DFT (r2SCAN) gives ScIr4Ga3 (P4/mmm) a small-sphere absorption in water over the 400–700 nm range of 11 μm²/μm³ and a small-sphere absorption in water over the 700–1350 nm range of 6.5 μm²/μm³.
DFT (r2SCAN) predicts that RhRu₂YB₂ (Cmmm) has a small-sphere absorption in water over the 400–700 nm range of 14 μm²/μm³ and a small-sphere absorption in water over the 700–1350 nm range of 5.4 μm²/μm³.
r2SCAN+U gives Cu₃NaF₆ (Cmmm) a small-sphere absorption in water over the 400–700 nm range of 3.3 μm²/μm³ and a small-sphere absorption in water over the 700–1350 nm range of 0.51 μm²/μm³.
DFT (r2SCAN) predicts that In₃Au₂RhY₃ (P6̄2m) has a small-sphere absorption in water over the 400–700 nm range of 15 μm²/μm³ and a small-sphere absorption in water over the 700–1350 nm range of 7.0 μm²/μm³.
DFT (r2SCAN) predicts that AlCuRhNi (F4̄3m) has a small-sphere absorption in water over the 400–700 nm range of 18 μm²/μm³ and a small-sphere absorption in water over the 700–1350 nm range of 4.9 μm²/μm³.
DFT (r2SCAN) predicts that Sc2MgO (R-3m) has a small-sphere absorption in water over the 400–700 nm range of 23 μm²/μm³ and a small-sphere absorption in water over the 700–1350 nm range of 6.5 μm²/μm³.
DFT (r2SCAN) predicts that In₃Co₂La₇ (Cmmm) has a small-sphere absorption in water over the 400–700 nm range of 17 μm²/μm³ and a small-sphere absorption in water over the 700–1350 nm range of 5.0 μm²/μm³.
DFT (r2SCAN) predicts that Sn₂Cu₂Y (C2/m) has a small-sphere absorption in water over the 400–700 nm range of 14 μm²/μm³ and a small-sphere absorption in water over the 700–1350 nm range of 5.2 μm²/μm³.
DFT (r2SCAN) predicts that In₃PtRh₂ (P3̄m1) has a small-sphere absorption in water over the 400–700 nm range of 20 μm²/μm³ and a small-sphere absorption in water over the 700–1350 nm range of 9.0 μm²/μm³.
DFT (r2SCAN) predicts that CuPt₂Sc (P4/mmm) has a small-sphere absorption in water over the 400–700 nm range of 9.6 μm²/μm³ and a small-sphere absorption in water over the 700–1350 nm range of 1.8 μm²/μm³.
DFT (r2SCAN) predicts that Zr3Rh2Cu (P4/mmm) has a small-sphere absorption in water over the 400–700 nm range of 21 μm²/μm³ and a small-sphere absorption in water over the 700–1350 nm range of 4.3 μm²/μm³.
DFT (r2SCAN) gives Hf₂Si (I4/mcm) a small-sphere absorption in water over the 400–700 nm range of 13 μm²/μm³ and a small-sphere absorption in water over the 700–1350 nm range of 5.2 μm²/μm³.
DFT (r2SCAN) gives IrSc₃ (Cmcm) a small-sphere absorption in water over the 400–700 nm range of 19 μm²/μm³ and a small-sphere absorption in water over the 700–1350 nm range of 5.7 μm²/μm³.
DFT (r2SCAN) gives Cu₄Ca₂Si₃P (P4mm) a small-sphere absorption in water over the 400–700 nm range of 15 μm²/μm³ and a small-sphere absorption in water over the 700–1350 nm range of 11 μm²/μm³.
DFT (r2SCAN) predicts that HfTi2NbN4 (P2/m) has a small-sphere absorption in water over the 400–700 nm range of 48 μm²/μm³ and a small-sphere absorption in water over the 700–1350 nm range of 1.5 μm²/μm³.
DFT (r2SCAN) gives Ca3Ru2Ge4 (C2/m) a small-sphere absorption in water over the 400–700 nm range of 16 μm²/μm³ and a small-sphere absorption in water over the 700–1350 nm range of 6.8 μm²/μm³.
DFT (r2SCAN) predicts that Pd₂DyGe (Pnma) has a small-sphere absorption in water over the 400–700 nm range of 16 μm²/μm³ and a small-sphere absorption in water over the 700–1350 nm range of 4.8 μm²/μm³.
DFT (r2SCAN) predicts that Nb₅Te (Cmmm) has a small-sphere absorption in water over the 400–700 nm range of 11 μm²/μm³ and a small-sphere absorption in water over the 700–1350 nm range of 3.4 μm²/μm³.
DFT (r2SCAN) predicts that Y6RuIr5 (Immm) has a small-sphere absorption in water over the 400–700 nm range of 25 μm²/μm³ and a small-sphere absorption in water over the 700–1350 nm range of 4.4 μm²/μm³.
DFT (r2SCAN) predicts that InMgSr₂ (P4/mmm) has a small-sphere absorption in water over the 400–700 nm range of 30 μm²/μm³ and a small-sphere absorption in water over the 700–1350 nm range of 8.2 μm²/μm³.
DFT (r2SCAN) gives MgPd2Ga2 (P4/mbm) a small-sphere absorption in water over the 400–700 nm range of 19 μm²/μm³ and a small-sphere absorption in water over the 700–1350 nm range of 5.3 μm²/μm³.
DFT (r2SCAN) predicts that PtRh₂Y₄ (R3̄m) has a small-sphere absorption in water over the 400–700 nm range of 22 μm²/μm³ and a small-sphere absorption in water over the 700–1350 nm range of 6.4 μm²/μm³.
DFT (r2SCAN) gives CuTc₂U (P4/mmm) a small-sphere absorption in water over the 400–700 nm range of 9.2 μm²/μm³ and a small-sphere absorption in water over the 700–1350 nm range of 3.0 μm²/μm³.
DFT (r2SCAN) gives Al₃Pt₂Ru (P4/mmm) a small-sphere absorption in water over the 400–700 nm range of 23 μm²/μm³ and a small-sphere absorption in water over the 700–1350 nm range of 6.0 μm²/μm³.
DFT (r2SCAN) predicts that Pd₂RhCa₅ (Pbam) has a small-sphere absorption in water over the 400–700 nm range of 28 μm²/μm³ and a small-sphere absorption in water over the 700–1350 nm range of 7.7 μm²/μm³.
DFT (r2SCAN) gives Zn₂Sc₃Si₃ (Cmcm) a small-sphere absorption in water over the 400–700 nm range of 13 μm²/μm³ and a small-sphere absorption in water over the 700–1350 nm range of 6.3 μm²/μm³.
DFT (r2SCAN) gives Ga₃IrLa₂ (Fmmm) a small-sphere absorption in water over the 400–700 nm range of 20 μm²/μm³ and a small-sphere absorption in water over the 700–1350 nm range of 6.6 μm²/μm³.
DFT (r2SCAN) predicts that Ga₄IrRu₃ (Pmmm) has a small-sphere absorption in water over the 400–700 nm range of 17 μm²/μm³ and a small-sphere absorption in water over the 700–1350 nm range of 11 μm²/μm³.
DFT (r2SCAN) gives CaCuSi (I41md) a small-sphere absorption in water over the 400–700 nm range of 29 μm²/μm³ and a small-sphere absorption in water over the 700–1350 nm range of 8.6 μm²/μm³.
DFT (r2SCAN) gives Ag₂MgSb (P4/mmm) a small-sphere absorption in water over the 400–700 nm range of 12 μm²/μm³ and a small-sphere absorption in water over the 700–1350 nm range of 6.8 μm²/μm³.
DFT (r2SCAN) gives AlRh₂Y₂ (Immm) a small-sphere absorption in water over the 400–700 nm range of 16 μm²/μm³ and a small-sphere absorption in water over the 700–1350 nm range of 6.1 μm²/μm³.
r2SCAN+U gives Cr2ZrSbO8 (Cmmm) a small-sphere absorption in water over the 400–700 nm range of 1.1 μm²/μm³ and a small-sphere absorption in water over the 700–1350 nm range of 4.2 μm²/μm³.